* WTiC2 (space group Pmm2): r²SCAN lattice constant a 2.781 Å, lattice constant b 2.954 Å, lattice constant c 5.166 Å
* CsAsH (space group C2/m), neutral As vacancy, 54-atom cell: GGA-PBEsol computed widest gap near the Fermi level 0.678 eV, computed gap between filled and empty levels 0.000 eV